Computed values

An O atom (bonded to 3 In and 1 Zn; 3.00 Å from the defect) at an O vacancy (charge 0; the missing O was bonded to 2 In and 2 Zn; nearest metals Zn at 1.7 Å, In at 1.8 Å, In at 2.1 Å, Zn at 2.3 Å and Zn at 3.0 Å) in amorphous In-Zn oxide (In:Zn = 1:1) was studied in HSE06 on r2SCAN geometries (remark: such values missed their lab check; a learned potential made the glass), where its ¹⁷O QCC (C_Q) equals -1.93 MHz.
Within one-shot HSE06 on r2SCAN+rVV10 orbitals and geometries, a substrate-free HfO2 film 6 cation layers thick, cut parallel to the (100) plane of the cubic Fm-3m crystal (H2O adsorbed on both faces, 2 per 25 Å² on each) (remark: not checked against measurements; the lowest empty level may be a vacuum state; the film left that phase as it relaxed, and what it became depends on the search; sensitive to the arrangement of H; the k-mesh can miss a band edge) is found to have an E_vac − E_CBM at the surface with the higher vacuum level of 1.78 eV, an electron affinity χ at the face with the lower vacuum level of 0.56 eV and a calculated band-gap energy (counting any surface states) of 5.59 eV.
Within binary-encounter-Bethe (BEB) theory on G0W0 levels//ωB97X-D3(BJ), gaseous NHF2 (name: difluoroamine) (remark: not checked against measurements) is found to have a total EI cross section (200 eV) of 4.17 Å², a total EI cross section (500 eV) of 2.75 Å² and a total EI cross section (1000 eV) of 1.75 Å².
Within r²SCAN, a missing lanthanum atom next to substitutional hafnium on the aluminum site (v_La–Hf_Al) in rhombohedral LaAlO3 (R-3c, no. 167) (charge state -2) (remark: such values missed their lab check) is found to have an initial-state O 1s core-level shift ΔE_B with respect to the perfect crystal for the atom at 4.3 Å from the defect centre of -0.30 eV.
Within ωB97M-V/SMD//B3LYP-D4, the intermediate in the aqueous cleavage of the Al-N bond of Al(NH2)2(NH3)-NHAl(NH2)2(NH3) (a cluster model of AlN) by H2O2 (keeping its O-O bond) (3 further explicit waters, etchant at 1 mol/L, a path on which the metal first binds the new group; at this point: with the bond whole and a new group other than water on the metal) is found to have an Al(central)–N(leaving) Wiberg index of 0.41, a q_IAO(central Al) of 1.35 e and an IAO charge on the leaving N of -0.99 e.
The etch step (*N)SiF3 + HF(g) + H2O(g) → *NH + H2O(g) + SiF4(g) (HF breaking the last Si-N back bond, with H2O as the proton's relay; once the site has reacted with 2 HF) on a-Si3N4 surface at coverages of 4.3 nm⁻² for NH2 and 4.3 nm⁻² for NH (at the silicon atom originally bound to fluorine at 1.58, 1.58 and 1.58 Å and to nitrogen at 1.67 Å, with the 1.67 Å bond being cleaved, 1.16 nm² slab model) was studied in transition-state theory on HSE06-D3(BJ)//r2SCAN+rVV10 (remark: r2SCAN+rVV10 missed its lab check on barriers; a proton is already shared or passed in the adsorbed state; its edge-sharing tetrahedra may be unusually reactive; one patch of a glass that a learned potential made; one site of one small amorphous model; the surface is metastable, as it has a lower form), where its log10(k/s⁻¹) for barrier crossing from the adsorbed state at 25 °C equals -13.3, its log10(k/s⁻¹) for barrier crossing from the adsorbed state at 250 °C equals -2.7 and its log10(k/s⁻¹) for barrier crossing from the adsorbed state at 600 °C equals 2.9.
Within r²SCAN, Ti on Ta's site in amorphous Ta40W35Si25 (mean over sites) (remark: a learned potential made the glass) is found to have an atoms-in-molecules (AIM) charge on Ti of 1.23 e, a Ti Bader volume of 10.1 Å3, a Ti magnetic moment of 0 μ_B and a separation of the titanium atom from its closest neighbor of 2.50 Å.
gaseous BiCl3 (name: bismuth trichloride) was studied in binary-encounter-Bethe (BEB) theory on Hartree-Fock orbitals with an ωB97M-V threshold (remark: this method missed its lab check), where its maximum total electron-impact ionization cross section equals 13.3 Å².
A Ga atom (bonded to 4 O at 1.84 to 1.89 Å) in amorphous In-Ga-Zn-O (In:Ga:Zn = 1:4:1) (defect-free, melt-quenched sample 5) was studied in HSE06 on r2SCAN geometries (remark: such values missed their lab check; a learned potential made the glass), where its C_Q(⁷¹Ga) equals -13.2 MHz.
AlInTe3 quintuple layer of α-In2Se3 type (Te-In-Te-Al-Te from the top) (relative to the polar form with its fourfold metal at the bottom, AbCaB form (both metals sixfold, middle anion centred), own relaxed lattice) was studied in r²SCAN (remark: not checked against measurements), where its relative energy (polar phase set to zero) equals 308.88 meV per 5-atom cell.
the aqueous cleavage of the B-O bond of B(OH)2-OSi(OH)3 (a cluster model of borosilicate glass) by OH⁻ (2 further explicit waters, etchant at 1 mol/L, associative path) was studied in DLPNO-CCSD(T)/CBS//B3LYP-D4 plus ωB97M-V/SMD solvation (remark: this method missed its lab check), where its ΔG of the reactant complex vs. separated reactants (25 °C) equals -39.4 kJ mol⁻¹, its relative Gibbs energy of TS1 (B-O formation, 25 °C, separated reactants taken as zero) equals 9.7 kJ mol⁻¹, its Gibbs energy change from the separated reactants to the first intermediate (adduct) at 25 °C equals 8.7 kJ mol⁻¹, its second-intermediate free energy referenced to the free reactants (adduct, 25 °C) equals -40.0 kJ mol⁻¹, its ΔG(TS3, B–O cleavage) vs. separated reactants at 25 °C equals 11.8 kJ mol⁻¹ and its product-complex free energy at 25 °C, referenced to the free reactants equals -34.0 kJ mol⁻¹.
Within DD-PBE0 on HSE06 geometries, substitutional germanium on the silicon site next to substitutional boron on the carbon site (Ge_Si–B_C) in 4H-SiC (4H polytype, charge 0, spin 1/2, on the hexagonal site of Si and the quasi-cubic site of C, about C1 symmetry, nucleus: Si with 3 C at 1.89 to 1.90 Å and 1 B at 1.91 Å, 1.91 Å from the atom with the most spin, mean of 2 alike) is found to have a site spin magnetisation (Voronoi-cell integration) of 0.003 electrons.
The recoil ejection of CuF from the surface of pristine Cu(111) after an uptake of 6.1 F atoms nm⁻² (kick along the outward normal to the group CuF as a whole with ligands that it shared with its neighbours, which has 9 Cu-Cu and 2 F-Cu bonds to the surface and whose Cu lies 1.44 Å below the highest atom, 0.66 nm² cell at 0 K) was studied in r2SCAN molecular dynamics (remark: this method missed its lab check on differences between elements' cohesive energies; may be off, as the trajectory didn't conserve energy well; the threshold for a recoil of one of its atoms alone could be quite different), where its recoil ejection threshold equals 5.29 eV and its threshold recoil energy normalized to the frozen-atom removal energy equals 1.06.
Within r2SCAN on r2SCAN+rVV10 geometries, 2H-MoTe2 (P63/mmc) with V on 12.5% of the Mo sites (1.6×10²¹ cm⁻³) (bulk layered crystal, periodic array of neutral dopants, at the undoped r2SCAN+rVV10 lattice) (remark: the same calculation in HSE06 missed its lab check) is found to have a SOC-induced change in optical effective mass (undoped host, rigid bands, same hole concentration) of 11 %.
layered hexagonal AlN, held flat, with Zr substituted on 6.25% of cation sites and 2.08% of cation sites left vacant for charge compensation (pinned to the wurtzite polymorph's (0001) surface mesh, biaxial in-plane strain of +1%, cation disorder from a single Al44Zr3N48 SQS) was studied in HSE06 on r2SCAN+rVV10 geometries (remark: not checked against measurements), where its total energy relative to the wurtzite-structure film equals 257.8 meV per formula unit.
an V atom inserted into amorphous TiB2 (inserted into the largest voids, then relaxed, average over sites) was studied in RPBE on r2SCAN geometries (remark: not checked against measurements; a learned potential made the glass; the glass settled further at some sites), where its dissolution energy relative to bulk V equals -1.04 eV.